OsSb4 (space group C2221) by DFT-PBEsol -> CBM effective mass 0.48 m_0
Zr2PdN (space group R-3m), in the unit cell of Ti2PdN by DFT (LDA) -> density of states within about 0.2 eV of the Fermi energy 0.504 states/eV per atom, average Fermi velocity 4.455 10⁵ m/s
Ca2AsCl (space group P4/mmm) by DFT-r2SCAN -> cell volume per atom 26 Å³/atom
Mg2Sn2SSe3 (space group Pmm2) by DFT-PBEsol -> calculated electronic band gap 0.4 eV